Task: estimate the LDA result for LaAgW2O8 (#82) (remark: doubtful: it includes the strain energy of another functional's geometry).
Answer: formation enthalpy -2.52 eV atom⁻¹

Task: estimate the SOGGA result for the (100) surface of Pd3Se2 (Cmcm) (7.1 Å film) (remark: doubtful).
Answer: near-Fermi-level density of states (DOS, window half-width ≈ 0.2 eV) 0.537 states/eV per atom

Task: estimate the GAM result for a N atom occupying an O lattice site (N_O) (4-fold site) in SrNi2As2O8 (#148) (on 1 of 32 sublattice sites).
Answer: total magnetic moment per cell 17 μ_B and largest local magnetic moment (spin contribution) 1.553 μ_B

Q: What does PBEsol+DMFT give for MnS2 (#6)?
A: The largest lasting magnetic moment of any d shell in the paramagnetic regime is 2.700 μ_B and the maximum equal-time d-shell moment is 3.029 μ_B.

Q: What does PBEsol give for a Cu atom occupying a vanadium lattice site (Cu_V) (site 1 of 3) in V5S8 (#12) (on 1 of 10 sublattice sites)?
A: The near-Fermi-level density of states (DOS, window half-width ≈ 0.4 eV) is 0.703 states/eV per atom, the DOS spin polarization near E_F is 10.20 %, the total magnetic moment per cell is 4.043 μ_B and the largest local magnetic moment (spin contribution) is 1.318 μ_B.

Q: What does r2SCAN give for CaIrSn3 (100) (#107) (7.1 Å thick film) (remark: doubtful: the cells may differ in a second way, such as a distortion that only some of them made, so their differences needn't come from the stated change)?
A: The near-Fermi-level density of states (DOS, window half-width ≈ 0.2 eV) is 0.506 states/eV per atom.

Task: estimate the GW (G₀W₀@r2SCAN) result for Pb3SnSe4 (110) (#123) (6.1 Å thick film).
Answer: theoretical minimum vertical band gap 2.085 eV

Task: estimate the PBEsol result for the (100) surface of HfSe (I41md) (5.3 Å film).
Answer: WF 4.15 eV

Task: estimate the r2SCAN result for PbCd2Se3 (010) (#15) (12.3 Å thick film).
Answer: theoretical minimum vertical band gap 1.407 eV

Q: What does HISS+SOC give for ordered In0.2Ga0.6Al0.2Sb (010) (#8) (4.4 Å thick film)?
A: The theoretical E_gap is 1.78 eV.

Task: estimate the N12 result for a P atom occupying a N lattice site (P_N) in LaRh2Si2N (#139) (on 1 of 5 sublattice sites).
Answer: near-Fermi-level density of states (DOS, window half-width ≈ 0.4 eV) 0.440 states/eV per atom

Task: estimate the r2SCAN result for Ti2Mo5 (0001) (#166) (19.1 Å thick film).
Answer: near-Fermi-level density of states (DOS, window half-width ≈ 0.2 eV) 0.851 states/eV per atom

Task: estimate the r2SCAN+rVV10 result for S substituting for Se in a sheet of CrSeBr (1 in 12).
Answer: ionization potential 6.38 eV

Task: estimate the mTASK result for ordered Rb3Ta0.5Nb0.5Se3Te (#8).
Answer: average electron effective mass 2.33 m₀

Q: What does r2SCAN-L give for As substituting for Al in PdAl (P213) (1 in 16) (remark: doubtful: it includes the strain energy of another functional's geometry)?
A: The substitution energy is 1.28 eV.

Q: What does LDA give for a Hf atom occupying a vanadium lattice site (Hf_V) (next to 3 Ge and 7 Si) in ordered VMoGe1.5Si2.5 (#38) (on 1 of 6 sublattice sites)?
A: The near-Fermi-level density of states (DOS, window half-width ≈ 0.4 eV) is 0.347 states/eV per atom.